Co2 Ge1 Te5 (P2/m, monoclinic) by r²SCAN+rVV10 -> E_f -0.1 eV atom⁻¹
Fe1 O4 Os1 (P2_12_12, orthorhombic) by r2SCAN -> E_f -1.4 eV atom⁻¹